Calculated properties

CsGaZrBr6 (P-31c) / r²SCAN+rVV10 / shortest Zr–Br distance: 2.64 Å / shortest Ga–Br distance: 3.01 Å / shortest Cs–Br distance: 3.55 Å
LiNbIrAl (F-43m) / r2SCAN meta-GGA / m*_DOS (electrons): 0.63 m_e / effective density of states in the conduction band at 300 K: 1.3e+19 cm^-3 / ΔE to next CB: 1.29 eV / mh*: 0.27 m_e / valence-band density-of-states effective mass: 0.91 m_e / Nv at 300 K: 2.2e+19 cm^-3